{"compound": "TiIrPdAl", "space_group": "No. 216", "method": "DFT-r2SCAN", "Im ε_inter at ħω = 0.5 eV": 58, "Im ε_inter at ħω = 0.75 eV": 52, "Im ε_inter at ħω = 1 eV": 21, "Im ε_inter at ħω = 1.25 eV": 14, "Im ε_inter at ħω = 1.5 eV": 15, "Im ε_inter at ħω = 2 eV": 11}
{"compound": "Sc₂ZrNiCu₂Ga₃", "space_group": "No. 38", "method": "DFT-r2SCAN", "Im ε_inter at ħω = 0.5 eV": 37, "Im ε_inter at ħω = 0.75 eV": 31, "Im ε_inter at ħω = 1 eV": 22, "Im ε_inter at ħω = 1.25 eV": 25, "Im ε_inter at ħω = 1.5 eV": 29, "Im ε_inter at ħω = 2 eV": 24}
{"compound": "Pd3In2As", "space_group": "Cmcm", "method": "DFT-r2SCAN", "Im ε_inter at ħω = 3 eV": 9.3, "Im ε_inter at ħω = 5 eV": 7.0}
{"compound": "TaRu₃Si₂", "space_group": "No. 123", "method": "DFT-r2SCAN", "Im ε_inter at ħω = 3 eV": 16, "Im ε_inter at ħω = 5 eV": 11}
{"compound": "CdIn4Sb4S", "space_group": "R3m", "method": "r2SCAN+rVV10", "Im ε_inter at ħω = 0.5 eV": 1.9, "Im ε_inter at ħω = 0.75 eV": 1.7, "Im ε_inter at ħω = 1 eV": 2.1, "Im ε_inter at ħω = 1.25 eV": 2.6, "Im ε_inter at ħω = 1.5 eV": 3.9, "Im ε_inter at ħω = 2 eV": 11}
{"compound": "LaOs₂Al₂B", "space_group": "No. 123", "method": "DFT-r2SCAN", "Im ε_inter at ħω = 3 eV": 8.2, "Im ε_inter at ħω = 5 eV": 12}
{"compound": "TiPdGe", "space_group": "P-62m", "method": "DFT-r2SCAN", "Im ε_inter at ħω = 0.5 eV": 66, "Im ε_inter at ħω = 0.75 eV": 44, "Im ε_inter at ħω = 1 eV": 31, "Im ε_inter at ħω = 1.25 eV": 29, "Im ε_inter at ħω = 1.5 eV": 31, "Im ε_inter at ħω = 2 eV": 17}
{"compound": "Zr₆TaIr₅", "space_group": "No. 65", "method": "DFT-r2SCAN", "Im ε_inter at ħω = 0.5 eV": 86, "Im ε_inter at ħω = 0.75 eV": 58, "Im ε_inter at ħω = 1 eV": 48, "Im ε_inter at ħω = 1.25 eV": 40, "Im ε_inter at ħω = 1.5 eV": 35, "Im ε_inter at ħω = 2 eV": 25}
{"compound": "AgIn4SbSe8", "space_group": "R3m", "method": "r2SCAN+rVV10", "Im ε_inter at ħω = 0.5 eV": 0.23, "Im ε_inter at ħω = 0.75 eV": 0.89, "Im ε_inter at ħω = 1 eV": 0.80, "Im ε_inter at ħω = 1.25 eV": 0.94, "Im ε_inter at ħω = 1.5 eV": 1.8, "Im ε_inter at ħω = 2 eV": 4.4}
{"compound": "ZrNiSi₂", "space_group": "No. 71", "method": "DFT-r2SCAN", "Im ε_inter at ħω = 3 eV": 17, "Im ε_inter at ħω = 5 eV": 13}
{"compound": "Mg₅InSn₃", "space_group": "No. 193", "method": "DFT-r2SCAN", "Im ε_inter at ħω = 3 eV": 11, "Im ε_inter at ħω = 5 eV": 2.1}
{"compound": "ScZnAlSn", "space_group": "No. 47", "method": "DFT-r2SCAN", "Im ε_inter at ħω = 3 eV": 15, "Im ε_inter at ħω = 5 eV": 10}
{"compound": "BaAgAl", "space_group": "No. 14", "method": "DFT-r2SCAN", "Im ε_inter at ħω = 3 eV": 8.7, "Im ε_inter at ħω = 5 eV": 3.6}
{"compound": "Sc₃GeC", "space_group": "No. 221", "method": "DFT-r2SCAN", "Im ε_inter at ħω = 3 eV": 12, "Im ε_inter at ħω = 5 eV": 9.7}
{"compound": "SrCaAg₂", "space_group": "No. 123", "method": "DFT-r2SCAN", "Im ε_inter at ħω = 0.5 eV": 18, "Im ε_inter at ħω = 0.75 eV": 5.4, "Im ε_inter at ħω = 1 eV": 3.4, "Im ε_inter at ħω = 1.25 eV": 3.5, "Im ε_inter at ħω = 1.5 eV": 4.8, "Im ε_inter at ħω = 2 eV": 9.3}
{"compound": "La₅As₄Te", "space_group": "No. 71", "method": "r2SCAN+rVV10", "Im ε_inter at ħω = 3 eV": 8.2, "Im ε_inter at ħω = 5 eV": 8.4}
{"compound": "CaRh₃GaSn", "space_group": "No. 187", "method": "DFT-r2SCAN", "Im ε_inter at ħω = 3 eV": 6.7, "Im ε_inter at ħω = 5 eV": 6.2}
{"compound": "LiCo5S8", "space_group": "F-43m", "method": "DFT-r2SCAN", "Im ε_inter at ħω = 3 eV": 10, "Im ε_inter at ħω = 5 eV": 4.9}
{"compound": "AcAg₂Zn₃", "space_group": "No. 191", "method": "DFT-r2SCAN", "Im ε_inter at ħω = 3 eV": 9.0, "Im ε_inter at ħω = 5 eV": 5.2}
{"compound": "Y₂RhCu₃", "space_group": "No. 69", "method": "DFT-r2SCAN", "Im ε_inter at ħω = 3 eV": 12, "Im ε_inter at ħω = 5 eV": 5.6}
{"compound": "6H-perovskite Ba₃ZrIr₂O₉", "method": "DFT-r2SCAN", "Im ε_inter at ħω = 3 eV": 0.51, "Im ε_inter at ħω = 5 eV": 3.5}
{"compound": "Sc₃PdGaAl₂Ge₂", "space_group": "No. 38", "method": "DFT-r2SCAN", "Im ε_inter at ħω = 0.5 eV": 43, "Im ε_inter at ħω = 0.75 eV": 15, "Im ε_inter at ħω = 1 eV": 24, "Im ε_inter at ħω = 1.25 eV": 24, "Im ε_inter at ħω = 1.5 eV": 23, "Im ε_inter at ħω = 2 eV": 22}
{"compound": "LaInAl", "space_group": "No. 187", "method": "DFT-r2SCAN", "Im ε_inter at ħω = 3 eV": 14, "Im ε_inter at ħω = 5 eV": 9.4}
{"compound": "LaPdAl₂Ge", "space_group": "No. 107", "method": "DFT-r2SCAN", "Im ε_inter at ħω = 0.5 eV": 29, "Im ε_inter at ħω = 0.75 eV": 34, "Im ε_inter at ħω = 1 eV": 30, "Im ε_inter at ħω = 1.25 eV": 27, "Im ε_inter at ħω = 1.5 eV": 21, "Im ε_inter at ħω = 2 eV": 24}